Simulation summary

Calculations on the neutral V_Sr defect in CuCoSr2P2 (space group P-6m2) (24-atom supercell, referenced to the pure elements) with hybrid DFT (HSE06) (remark: doubtful: it includes the strain energy of another functional's geometry) yield a formation energy of 0.70 eV.
Calculations on the Te_Sb defect in ordered Ga0.5Al0.5Sb (space group C222) (10% Te doping) with N12 yield a density of states within about 0.4 eV of the Fermi level of 0.380 states/eV per atom.